Computed values

r2SCAN run on Sc2O3 [Pbcn] (remark: doubtful) finished: hole eff. mass (directional harmonic avg.) = 1.386 m₀
bond-order (force field) run on ordered CdTe0.5Se0.5 [P-4m2] finished: GH = 18.79 GPa, E_Hill = 49.28 GPa, E_mix (ref. CdTe and CdSe, both F-43m) = 8.488 meV/atom, Hill-averaged Poisson ratio = 0.311, longitudinal acoustic velocity (polycrystalline average) = 3.426 km/s, speed of sound (shear waves, polycrystal) = 1.792 km/s
PBE run on B2 ScAg [Pm-3m], neutral Sc vacancy, 32-atom cell, Sc-rich (remark: doubtful: it includes the strain energy of another functional's geometry) finished: defect formation enthalpy ΔHf = 1.84 eV
r2SCAN run on Mg3Al [P63/mmc] finished: formation energy = 0.01 eV per atom
LDA run on InSc2N3 (110) [I4/mmm], 9.1 Å thick layer finished: electron affinity = 3.29 eV
PBE run on wurtzite ZnO (10-10) [P6_3mc], 5.7 Å thick layer finished: surface energy per unit area = 0.77 J/m^2
HSE06 run on MgCdHgTe3 [Imm2] finished: calculated band-gap energy = 1.53 eV
PBE run on InCu2AlO4 (11-20) [P-3m1], 6.2 Å thick layer finished: electron affinity = 4.24 eV
PBEsol run on Zn2HfGeO6 [R3], Nb substituting for Ge, 1 in 4 finished: a = 5.168 Å, c = 13.88 Å, doped-site bond distance d_avg, averaged over the 6 nearest neighbours = 2.024 Å, ΔV_atom/V_atom = 2.162 %
r2SCAN run on ZnCdMg2O4 [P3m1], neutral missing Cd atom (v_Cd), 32-atom simulation cell, with respect to the elemental phases (remark: doubtful: it includes the strain energy of another functional's geometry) finished: defect formation enthalpy ΔHf = 5.11 eV
PBE run on CrAlCdS4 [Imma] finished: density ρ = 3.846 g/cm^3, mean nearest-neighbour distance = 2.444 Å, a = 7.278 Å, lattice parameter b = 7.332 Å, c = 10.34 Å, mean separation ⟨d⟩ between chromium and its 6 closest neighbors = 2.433 Å
vdW-DF run on CoSbO4 [Imma], (110) surface, 6.3 Å film finished: calculated minimum direct band gap = 0.490 eV
r2SCAN run on TiZrHf2N4 [C2/m], neutral missing Zr atom (v_Zr), 32-atom supercell finished: average nearest-neighbor outward relaxation at the defect site = 0.062 Å, maximum host-atom displacement = 0.155 Å
LDA run on GeSi2 [P-3m1], P on the Ge site (P_Ge), +1% biaxial strain in the (0001) plane (cubic {111}), 1 in 8 substituted (remark: doubtful: it includes the strain energy of another functional's geometry) finished: substitution energy = 0.28 eV
PET-OMat-S+D3(BJ) (machine-learned potential) run on ordered SnS0.5Se1.5 [Pm], neutral Sn-on-S antisite (Sn_S), 24-atom simulation cell, with respect to the elemental phases finished: defect formation enthalpy ΔHf = 1.21 eV
HSEsol run on SnSi5Ge6 [Pm], neutral O at an interstitial site (O_i), 24-atom supercell finished: calculated widest DOS gap near the Fermi level EF = 0.552 eV, calculated energy gap between occupied and unoccupied states = 0.552 eV
rev-vdW-DF2 run on alpha-GeSe [Pnma], 2D sheet, 2-layer stack finished: energy of cleavage = 0.50 J/m^2
r2SCAN run on VTa2S6, 2D sheet finished: largest local spin magnetic moment μ_spin = 1.399 Bohr magnetons
PBE run on AlZr2N MAX phase, neutral missing Al atom (v_Al), 32-atom supercell finished: mean density of states in a window of roughly ±0.4 eV centred on EF = 0.477 states/eV per atom
HSE06 run on ordered W0.5Mo0.5Te2 [P-6m2] finished: calculated widest DOS gap near the Fermi level EF = 1.208 eV, calculated energy gap between occupied and unoccupied states = 1.208 eV
LDA run on 3R-WS2 [R3m], sheet, 2 layers (remark: doubtful) finished: electron affinity = 4.13 eV
r2SCAN run on Ti5HfN6 [C2/m], neutral H at an interstitial site (H_i), 24-atom simulation cell, with respect to the elemental phases (remark: doubtful: it includes the strain energy of another functional's geometry) finished: defect formation enthalpy ΔHf = 2.21 eV
r2SCAN run on Sn2ZrSeS5, 2D sheet finished: calculated band-gap energy = 1.16 eV
SCAN run on Mo3NbS7Se [P3m1] finished: mean density of states in a window of roughly ±0.4 eV centred on EF = 0.183 states/eV per atom
PBEsol run on WZrC (11-20) [P3m1], 6.2 Å thick layer finished: mean nearest-neighbour distance = 2.092 Å, slab thickness d between the centres of the outermost atoms = 4.886 Å, smallest interatomic separation = 1.985 Å
LDA run on MoS2, Sb on the S site (Sb_S) in a sheet, 4.17% Sb doping (remark: doubtful) finished: WF = 5.78 eV
r²SCAN+D3(BJ) run on GaInSeTe [R3m], 2D sheet, 3-layer stack finished: calculated band-gap energy = 0.46 eV
HSE06 run on C, substitutional N impurity (N_C) in a sheet, 1 out of 32 (remark: doubtful: the result may have an error that comes from the set-up or the analysis) finished: largest local spin magnetic moment μ_spin = 0.169 Bohr magnetons
PBE+D3(BJ) run on TiSSe [R3m], 2D sheet, 2-layer stack (remark: doubtful) finished: electron affinity = 5.80 eV
LAK run on NbTaY2O8 [C2] (remark: doubtful: it includes the strain energy of another functional's geometry) finished: formation energy = -3.57 eV per atom
HSE06 run on SnScSe2I (100) [I-4m2], 9.0 Å thick layer finished: calculated band-gap energy = 2.08 eV
r²SCAN+rVV10 run on Te5Se [C2], (100) surface, 11.8 Å film finished: ionization energy = 5.38 eV